| formula | space group | functional | result | experiment |
|---|---|---|---|---|
| beta-selenium tetrachloride | - | rev-vdW-DF2 | cell parameter a 16.301 Å; length of lattice vector b 10.004 Å; c-axis length 14.624 Å; beta 116.73 deg | - |
| chalcopyrite silver gallium diselenide | I-42d | OFR2 | cell parameter a 5.932 Å; c-axis length 11.044 Å | a = 5.985, c = 10.9 Å (chalcopyrite, 298 K) |